Simulation summary

Hg$_{3}$MgTe$_{4}$ [Pmn2$_{1}$]
functional: r2SCAN+rVV10
DOS effective mass m$_{d}$* of the conduction band: 0.052 m_0
effective density of states in the conduction band at 300 K: 2.9e+17 per cm³
energy offset of the second conduction band from the first: 0.75 eV
hole mass: 0.82 m_0
effective hole mass for density of states calculations: 1.1 m_0
hole effective density of states (Nv) at 300 K: 2.9e+19 per cm³

InFeCsH$_{6}$ [P312]
functional: r2SCAN meta-GGA
DOS effective mass m$_{d}$* of the conduction band: 3.2 m_0
effective density of states in the conduction band at 300 K: 1.4e+20 per cm³
energy offset of the second conduction band from the first: 1.22 eV
hole mass: 11 m_0
effective hole mass for density of states calculations: 15 m_0
hole effective density of states (Nv) at 300 K: 1.5e+21 per cm³

La$_{2}$SrBr$_{8}$ [C2/m]
functional: r2SCAN+rVV10
DOS effective mass m$_{d}$* of the conduction band: 22 m_0
effective density of states in the conduction band at 300 K: 2.6e+21 per cm³
energy offset of the second conduction band from the first: 0.00 eV
hole mass: 1.6 m_0
in-plane effective mass of holes: 1.2 m_0
effective hole mass for density of states calculations: 1.8 m_0

Na2HgTe2 [Ibam]
functional: r2SCAN+rVV10
DOS effective mass m$_{d}$* of the conduction band: 0.33 m_0
effective density of states in the conduction band at 300 K: 4.7e+18 per cm³
energy offset of the second conduction band from the first: 1.42 eV
hole mass: 0.66 m_0
effective hole mass for density of states calculations: 0.71 m_0
hole effective density of states (Nv) at 300 K: 1.5e+19 per cm³

Ce1 F8 Pb2 [C2/m]
functional: r2SCAN+rVV10
DOS effective mass m$_{d}$* of the conduction band: 24 m_0
effective density of states in the conduction band at 300 K: 2.9e+21 per cm³
energy offset of the second conduction band from the first: 0.08 eV
hole mass: 3.3 m_0
effective hole mass for density of states calculations: 4.7 m_0
hole effective density of states (Nv) at 300 K: 2.5e+20 per cm³

V$_{2}$Mg$_{2}$BaO$_{8}$ [R$\bar{3}$]
functional: r2SCAN meta-GGA
DOS effective mass m$_{d}$* of the conduction band: 15 m_0
effective density of states in the conduction band at 300 K: 1.5e+21 per cm³
energy offset of the second conduction band from the first: 0.01 eV
hole mass: 4.0 m_0
effective hole mass for density of states calculations: 11 m_0
hole effective density of states (Nv) at 300 K: 9.2e+20 per cm³

Y$_{3}$CeK$_{4}$Se$_{8}$ [R$\bar{3}$m]
functional: r2SCAN+rVV10
DOS effective mass m$_{d}$* of the conduction band: 0.94 m_0
effective density of states in the conduction band at 300 K: 2.3e+19 per cm³
energy separation to the next conduction band of the same spin: 0.00 eV
energy of the opposite-spin conduction band minimum above the CBM: 0.04 eV
effective hole mass for density of states calculations: 18 m_0
hole effective density of states (Nv) at 300 K: 1.9e+21 per cm³

AuRb [Pm$\bar{3}$m]
functional: r2SCAN meta-GGA
DOS effective mass m$_{d}$* of the conduction band: 0.68 m_0
effective density of states in the conduction band at 300 K: 1.4e+19 per cm³
energy offset of the second conduction band from the first: 4.33 eV
hole mass: 0.20 m_0
effective hole mass for density of states calculations: 0.19 m_0
hole effective density of states (Nv) at 300 K: 2.1e+18 per cm³

LuTmCs$_{2}$O$_{4}$ [P$\bar{3}$m1]
functional: r2SCAN meta-GGA
DOS effective mass m$_{d}$* of the conduction band: 1.2 m_0
effective density of states in the conduction band at 300 K: 3.2e+19 per cm³
energy offset of the second conduction band from the first: 0.29 eV
hole mass: 2.8 m_0
effective hole mass for density of states calculations: 2.7 m_0
hole effective density of states (Nv) at 300 K: 1.1e+20 per cm³

SrBi2S4 [R-3m]
functional: r2SCAN+rVV10
DOS effective mass m$_{d}$* of the conduction band: 0.79 m_0
effective density of states in the conduction band at 300 K: 1.8e+19 per cm³
energy offset of the second conduction band from the first: 0.24 eV
hole mass: 1.3 m_0
effective hole mass for density of states calculations: 1.4 m_0
hole effective density of states (Nv) at 300 K: 4.2e+19 per cm³

AgCeCsSe$_{3}$ [P2$_{1}$/m]
functional: r2SCAN+rVV10
DOS effective mass m$_{d}$* of the conduction band: 32 m_0
effective density of states in the conduction band at 300 K: 4.6e+21 per cm³
energy offset of the second conduction band from the first: 0.00 eV
hole mass: 1.6 m_0
effective hole mass for density of states calculations: 4.6 m_0
hole effective density of states (Nv) at 300 K: 2.5e+20 per cm³

C24H26N4O14 [P-1]
functional: r2SCAN+rVV10
DOS effective mass m$_{d}$* of the conduction band: 9.8 m_0
effective density of states in the conduction band at 300 K: 7.6e+20 per cm³
energy offset of the second conduction band from the first: 0.01 eV
effective hole mass for density of states calculations: 13 m_0
hole effective density of states (Nv) at 300 K: 1.1e+21 per cm³
energy separation ΔE to the next valence band: 0.02 eV

Fr$_{2}$PoBr$_{2}$Cl$_{4}$ [I4/mmm]
functional: r2SCAN+rVV10
DOS effective mass m$_{d}$* of the conduction band: 1.6 m_0
effective density of states in the conduction band at 300 K: 4.9e+19 per cm³
energy offset of the second conduction band from the first: 0.75 eV
hole mass: 1.7 m_0
effective hole mass for density of states calculations: 2.1 m_0
hole effective density of states (Nv) at 300 K: 7.7e+19 per cm³

CdHo$_{2}$S$_{4}$ [Fd$\bar{3}$m]
functional: r2SCAN+rVV10
DOS effective mass m$_{d}$* of the conduction band: 0.26 m_0
effective density of states in the conduction band at 300 K: 3.3e+18 per cm³
energy offset of the second conduction band from the first: 1.12 eV
hole mass: 1.0 m_0
effective hole mass for density of states calculations: 2.6 m_0
hole effective density of states (Nv) at 300 K: 1e+20 per cm³

SrMnP$_{2}$O$_{8}$ [C2/m]
functional: r2SCAN+U
DOS effective mass m$_{d}$* of the conduction band: 15 m_0
effective density of states in the conduction band at 300 K: 1.4e+21 per cm³
energy separation to the next conduction band of the same spin: 0.25 eV
hole mass: 2.5 m_0
effective hole mass for density of states calculations: 3.8 m_0
hole effective density of states (Nv) at 300 K: 1.9e+20 per cm³

CH$_{14}$CoN$_{11}$O$_{7}$ [I4$_{1}$md]
functional: r2SCAN+rVV10
DOS effective mass m$_{d}$* of the conduction band: 29 m_0
effective density of states in the conduction band at 300 K: 3.9e+21 per cm³
energy offset of the second conduction band from the first: 0.00 eV
hole mass: 14 m_0
effective hole mass for density of states calculations: 13 m_0
hole effective density of states (Nv) at 300 K: 1.2e+21 per cm³

Ac$_{2}$NdTl$_{3}$Te$_{6}$ [C2/m]
functional: r2SCAN+rVV10
DOS effective mass m$_{d}$* of the conduction band: 1.5 m_0
effective density of states in the conduction band at 300 K: 4.5e+19 per cm³
energy offset of the second conduction band from the first: 0.15 eV
hole mass: 0.28 m_0
effective hole mass for density of states calculations: 0.27 m_0
hole effective density of states (Nv) at 300 K: 3.4e+18 per cm³

PuY$_{2}$Rb$_{3}$Se$_{6}$ [C2/m]
functional: r2SCAN+rVV10
DOS effective mass m$_{d}$* of the conduction band: 13 m_0
effective density of states in the conduction band at 300 K: 1.2e+21 per cm³
energy separation to the next conduction band of the same spin: 0.00 eV
energy of the opposite-spin conduction band minimum above the CBM: 0.59 eV
effective hole mass for density of states calculations: 18 m_0
hole effective density of states (Nv) at 300 K: 1.8e+21 per cm³

TlLiNa$_{2}$Cl$_{6}$ [R3]
functional: r2SCAN+rVV10
DOS effective mass m$_{d}$* of the conduction band: 1.4 m_0
effective density of states in the conduction band at 300 K: 4.1e+19 per cm³
energy offset of the second conduction band from the first: 4.11 eV
hole mass: 5.3 m_0
effective hole mass for density of states calculations: 16 m_0
hole effective density of states (Nv) at 300 K: 1.6e+21 per cm³

C$_{12}$H$_{21}$N$_{2}$NaS [P$\bar{1}$]
functional: r2SCAN+rVV10
DOS effective mass m$_{d}$* of the conduction band: 11 m_0
effective density of states in the conduction band at 300 K: 9.7e+20 per cm³
energy offset of the second conduction band from the first: 0.07 eV
hole mass: 11 m_0
effective hole mass for density of states calculations: 9.6 m_0
hole effective density of states (Nv) at 300 K: 7.4e+20 per cm³

Mn$_{2}$NiAg$_{2}$S$_{6}$ [C2/m]
functional: r2SCAN meta-GGA
DOS effective mass m$_{d}$* of the conduction band: 4.0 m_0
effective density of states in the conduction band at 300 K: 2e+20 per cm³
energy separation to the next conduction band of the same spin: 0.07 eV
hole mass: 1.5 m_0
effective hole mass for density of states calculations: 4.1 m_0
hole effective density of states (Nv) at 300 K: 2.1e+20 per cm³

CdInSbSe [R3m]
functional: r2SCAN+rVV10
DOS effective mass m$_{d}$* of the conduction band: 0.040 m_0
effective density of states in the conduction band at 300 K: 2e+17 per cm³
energy offset of the second conduction band from the first: 1.25 eV
hole mass: 0.36 m_0
effective hole mass for density of states calculations: 0.89 m_0
hole effective density of states (Nv) at 300 K: 2.1e+19 per cm³

Ag1 Br4 Fe1 Tl1 [I-4]
functional: r2SCAN+U+rVV10
DOS effective mass m$_{d}$* of the conduction band: 11 m_0
effective density of states in the conduction band at 300 K: 8.6e+20 per cm³
energy separation to the next conduction band of the same spin: 0.29 eV
energy of the opposite-spin conduction band minimum above the CBM: 1.11 eV
hole mass: 2.4 m_0
effective hole mass for density of states calculations: 1.9 m_0

ZnPbF$_{6}$ [R$\bar{3}$]
functional: r2SCAN meta-GGA
DOS effective mass m$_{d}$* of the conduction band: 0.66 m_0
effective density of states in the conduction band at 300 K: 1.3e+19 per cm³
hole mass: 2.6 m_0
effective hole mass for density of states calculations: 12 m_0
hole effective density of states (Nv) at 300 K: 1e+21 per cm³
energy separation ΔE to the next valence band: 0.00 eV